Computed values

Within GGA-PBEsol, CdLa2N2 [I4/mmm, #139] is found to have a lowest zone-center optical phonon frequency (negative if imaginary) of 95.15 cm^-1.
Within PET-OMat-S (machine-learned potential), AuPt [P-6m2, #187] is found to have a lowest zone-center optical phonon frequency (negative if imaginary) of 107.1 cm^-1.
Within GGA-PBEsol, B5PAsSb3 [R3m, #160] ((10-10)-plane biaxial strain: +1.5%, cell clamped out of plane) is found to have a lowest zone-center optical phonon frequency (negative if imaginary) of 68.97 cm^-1.
Within r2SCAN meta-GGA, SrYAgSe3 [Cmcm, #63] is found to have a lowest zone-center optical phonon frequency (negative if imaginary) of 41.04 cm^-1.
Within r2SCAN meta-GGA, CaMgZn2Al [I-4m2, #119] is found to have a lowest zone-center optical phonon frequency (negative if imaginary) of 107.6 cm^-1.
Within r2SCAN meta-GGA, NiPt3Al8 [Pm-3m, #221] is found to have a lowest zone-center optical phonon frequency (negative if imaginary) of 108.3 cm^-1.
In4GeS3 [I4/mmm, #139] (uniaxial [100] strain of +1%) was studied in r2SCAN meta-GGA, where its lowest zone-center optical phonon frequency (negative if imaginary) equals 46.83 cm^-1.
Within SevenNet-l3i5 (machine-learned potential), SrCo2P2 [P3221] is found to have a lowest zone-center optical phonon frequency (negative if imaginary) of 94.55 cm^-1.
Na2RhO2F [P-3m1, #164] was studied in PET-OMat-S (machine-learned potential), where its lowest zone-center optical phonon frequency (negative if imaginary) equals 110.5 cm^-1, its average κL at 300 K equals 16.41 W/mK, its κ_lat ⊥ c at 300 K equals 22.30 W/mK, its κph ∥ c at 300 K equals 4.635 W/mK and its isotropic average of the lattice thermal conductivity tensor at 300 K in the absence of isotopic disorder equals 16.42 W/mK.
BaAl2Sn3 [P6/mmm, #191] was studied in GGA-PBEsol (remark: doubtful: it relaxed to a cell whose proportions differ from the given one's by over 8%), where its lowest zone-center optical phonon frequency (negative if imaginary) equals 32.15 cm^-1.
Within GGA-PBEsol, Na3LiSr2O4 [Cm, #8] is found to have a lowest zone-center optical phonon frequency (negative if imaginary) of 93.87 cm^-1, an average electronic part of the relative permittivity of 3.427 and a long-wavelength refractive index n∞ averaged over polarisation directions of 1.851.
RhAlBr6 [C2, #5] was studied in rVV10, where its lowest zone-center optical phonon frequency (negative if imaginary) equals 70.07 cm^-1.